DFT results

* N_O at the (-111) twin boundary in monoclinic HfO2, q = -1, areal solute density of 1 per 1.32 nm²: DFT (PBEsol) (remark: not checked against measurements; no finite-size charge correction; the two grains differ in potential) ΔE_seg for the lowest-energy segregation site, bulk HfO2 substitutional reference (negative = attractive) -0.11 eV